Computed values

gaseous MoOCl(OMe), name: chloro(methoxo)oxomolybdenum
functional: binary-encounter-Bethe (BEB) theory on Hartree-Fock orbitals with an ωB97M-V threshold
remark: not checked against measurements; Hartree-Fock's electronic state may differ from DFT's
Maxwellian electron-impact ionization rate coefficient at T_e = 2 eV: 2.1e-16 m³/s
Maxwellian electron-impact ionization rate coefficient at T_e = 3 eV: 1.9e-15 m³/s
Maxwellian electron-impact ionization rate coefficient at T_e = 5 eV: 1.3e-14 m³/s
Maxwellian electron-impact ionization rate coefficient at T_e = 10 eV: 7.7e-14 m³/s